First-principles data

formula, space group, system, theory, remark, result
Ni2CoRu3Si4, "P2/m, #10", -, DFT-r2SCAN, -, density 7.569 g/cm³; mean distance to the nearest neighbour 2.404 Å; lattice constant a 5.030 Å; lattice constant b 3.800 Å; lattice constant c 6.793 Å; β of the conventional cell 91.01 °
alpha-B (10-11) surface, -, thickness t = 4.0 Å, DFT-r2SCAN, -, ionization energy 5.28 eV
ZrTi2In5, "I4/mmm, #139", -, DFT-r2SCAN, -, volume 20.6 Å³/atom
Mn6Co5Ga (010) surface, "Cmmm, #65", thickness t = 6.0 Å, DFT-r2SCAN, -, net moment 2.61 μB/atom
SrAgCu, "P-6m2, #187", -, DFT-PBEsol, -, density of states within about 0.2 eV of the Fermi level 0.367 states/eV per atom; mean Fermi velocity 7.415 10⁵ m/s; shear modulus (Hill average) 20.77 GPa; Young's modulus (Hill average) 54.51 GPa; elastic constant C11 90.49 GPa; elastic constant C12 51.47 GPa
CdSnWO6, "P4_2nm, #102", -, r2SCAN+rVV10, -, calculated smallest direct gap 2.525 eV
MgMn2O4, "Fddd, #70", "Mn-site Ti, 1 out of 8", PBEsol+DMFT, -, largest lasting moment of a d shell in the paramagnet 4.790 μB; largest instantaneous moment of a d shell 4.811 μB
Rb2VCl4Br2 (101) surface, "I4/mmm, #139", thickness t = 11.5 Å, DFT-r2SCAN, -, largest spin moment on one atom 1.005 μB
Li2BaMg2Si2, R-3m, "Au substituting for Li, 1 in 14", PET-MAD-S 1.6 (machine-learned potential), -, substitution energy -0.41 eV
Al4PAsSb2, "R3m, #160", "neutral antisite Al on the Sb sublattice (site 2 of 2), 32 atoms per supercell, pure elements as reference", DFT-r2SCAN, doubtful, defect formation energy 2.18 eV
La2In3Al, "Fmmm, #69", -, DFT-r2SCAN, -, density of states within about 0.4 eV of the Fermi level 0.548 states/eV per atom
Sc2NiAg (110) surface, "P4/mmm, #123", thickness t = 9.0 Å, DFT-HSE06, -, density of states within about 0.2 eV of the Fermi level 0.612 states/eV per atom
delta-TiH2 (111) surface, "Fm-3m, #225", thickness t = 10.1 Å, DFT (LDA), doubtful: it includes the strain energy of another functional's geometry, surface energy 1.78 J/m2
SrTa2O6 (11-20) surface, "P-31m, #162", thickness t = 10.6 Å, DFT-HSE06, -, electron affinity 2.78 eV
InGa3Al2As6, "P1, #1", "neutral interstitial As, simulation box of 24 atoms", DFT-HSE06, doubtful, net spin moment of the cell 0.000 μB; largest spin moment on one atom 0.000 μB
GaAl4As2Sb3, P1, "neutral Sb vacancy (next to 4 Al), 40-atom cell", DFT-HSE06, -, calculated widest gap near the Fermi level 0.533 eV; calculated gap between filled and empty levels 0.533 eV; net spin moment of the cell 1 μB; largest spin moment on one atom 0.123 μB